Gd+Nb co-substituted HfO2 with the tetragonal P42/nmc structure (cation-site fractions: 12.5% Gd, 12.5% Nb), zero stress, one Hf24Gd4Nb4O64 special quasirandom structure (SQS) by r2SCAN+rVV10 (remark: the tetragonal cell is distorted, and is tetragonal only on average) → mean Born effective charge of Gd 4.09 e, mean Born effective charge of Hf 5.31 e, mean Born effective charge of Nb 5.93 e, mean Born effective charge of O -2.62 e